PET-OMat-S (machine-learned potential) predicts that ordered Sn0.75Si0.25C (space group #215) (remark: without LO-TO splitting) has a highest zone-center phonon frequency of 661 cm-1.

WC gives KCuWN2 (space group #115) a density of states within about 0.2 eV of the Fermi level of 0.585 states/eV per atom.